Simulation summary

crystal	space group	system	method	remark	result
YNi3Ga2	P6/mmm	r2SCAN structure	r²SCAN+SOC	-	product ρλ of resistivity and mean free path (constant mean free path, along a) 41.5 ×10⁻¹⁶ Ω m²; product ρλ of resistivity and mean free path (constant mean free path, along c) 6.64 ×10⁻¹⁶ Ω m²; product ρλ of resistivity and mean free path (constant mean free path, from the conductivity's mean over directions) 15.1 ×10⁻¹⁶ Ω m²
orthorhombic Sn2Ni3	-	r2SCAN structure, axes b < a < c	PBEsol	-	product ρλ of resistivity and mean free path (constant mean free path, along a) 10.0 ×10⁻¹⁶ Ω m²; product ρλ of resistivity and mean free path (constant mean free path, along b) 16.9 ×10⁻¹⁶ Ω m²; product ρλ of resistivity and mean free path (constant mean free path, along c) 19.3 ×10⁻¹⁶ Ω m²; product ρλ of resistivity and mean free path (constant mean free path, from the conductivity's mean over directions) 14.3 ×10⁻¹⁶ Ω m²
Zr3O	#167	r2SCAN structure	r²SCAN+SOC	-	product ρλ of resistivity and mean free path (constant mean free path, along a) 50.3 ×10⁻¹⁶ Ω m²; product ρλ of resistivity and mean free path (constant mean free path, along c) 20.9 ×10⁻¹⁶ Ω m²; product ρλ of resistivity and mean free path (constant mean free path, from the conductivity's mean over directions) 34.3 ×10⁻¹⁶ Ω m²
Ru2LuSi2	#139	r2SCAN structure	HSE06	-	product ρλ of resistivity and mean free path (constant mean free path, along a) 16.4 ×10⁻¹⁶ Ω m²; product ρλ of resistivity and mean free path (constant mean free path, along c) 10.2 ×10⁻¹⁶ Ω m²; product ρλ of resistivity and mean free path (constant mean free path, from the conductivity's mean over directions) 13.6 ×10⁻¹⁶ Ω m²
cubic Laves phase Al2La	Fd-3m	r2SCAN structure	r2SCAN	-	product ρλ of resistivity and mean free path (constant mean free path) 16.5 ×10⁻¹⁶ Ω m²
thiospinel Rh2CuS4	-	r2SCAN structure	r²SCAN+SOC	-	product ρλ of resistivity and mean free path (constant mean free path) 29.3 ×10⁻¹⁶ Ω m²
Pd4Lu3	#148	r2SCAN structure	PBEsol	-	product ρλ of resistivity and mean free path (constant mean free path, along a) 22.4 ×10⁻¹⁶ Ω m²; product ρλ of resistivity and mean free path (constant mean free path, along c) 22.1 ×10⁻¹⁶ Ω m²; product ρλ of resistivity and mean free path (constant mean free path, from the conductivity's mean over directions) 22.3 ×10⁻¹⁶ Ω m²
Ni6Si2B	#189	r2SCAN structure	r2SCAN	-	product ρλ of resistivity and mean free path (constant mean free path, along a) 15.4 ×10⁻¹⁶ Ω m²; product ρλ of resistivity and mean free path (constant mean free path, along c) 7.54 ×10⁻¹⁶ Ω m²; product ρλ of resistivity and mean free path (constant mean free path, from the conductivity's mean over directions) 11.4 ×10⁻¹⁶ Ω m²
ruthenium diboride	#59	r2SCAN structure, axes a < c < b	LAK	-	product ρλ of resistivity and mean free path (constant mean free path, along a) 27.6 ×10⁻¹⁶ Ω m²; product ρλ of resistivity and mean free path (constant mean free path, along b) 13.3 ×10⁻¹⁶ Ω m²; product ρλ of resistivity and mean free path (constant mean free path, along c) 24.3 ×10⁻¹⁶ Ω m²; product ρλ of resistivity and mean free path (constant mean free path, from the conductivity's mean over directions) 19.6 ×10⁻¹⁶ Ω m²
Ni12Lu2P7	#174	r2SCAN structure	HSE06	-	product ρλ of resistivity and mean free path (constant mean free path, along a) 53.9 ×10⁻¹⁶ Ω m²; product ρλ of resistivity and mean free path (constant mean free path, along c) 12.6 ×10⁻¹⁶ Ω m²; product ρλ of resistivity and mean free path (constant mean free path, from the conductivity's mean over directions) 25.8 ×10⁻¹⁶ Ω m²
Hg2Na	#191	r2SCAN structure	r²SCAN+SOC	the lattice has imaginary phonons at 295 K in one or more functionals	product ρλ of resistivity and mean free path (constant mean free path, along a) 15.2 ×10⁻¹⁶ Ω m²; product ρλ of resistivity and mean free path (constant mean free path, along c) 10.7 ×10⁻¹⁶ Ω m²; product ρλ of resistivity and mean free path (constant mean free path, from the conductivity's mean over directions) 13.3 ×10⁻¹⁶ Ω m²
Al12Re	#204	r2SCAN structure	PBEsol	-	product ρλ of resistivity and mean free path (constant mean free path) 23.1 ×10⁻¹⁶ Ω m²